Calculated properties

## As2LaPd2Sr (space group Imm2, orthorhombic)
HSE06 results
density of states within about 0.4 eV of the Fermi energy: 0.234 states/eV per atom

## As4Mg2SiSn (space group I-4, tetragonal), +2% biaxial strain in the (100) plane, other dimensions held
BLYP+D3(BJ) results
me*: 0.08 m0